Within rev-vdW-DF2, the reaction CF2O* → CFO* + F* on Ir(100) is found to have a r(C···F) of the scissile bond in the transition structure of 1.50 Å, a magnitude of the TS imaginary frequency with the slab atoms held fixed of 60 cm^-1, a net QTAIM charge on the adsorbate in the transition state of -0.68 e and a ZPE correction to Ea,fwd of -0.02 eV.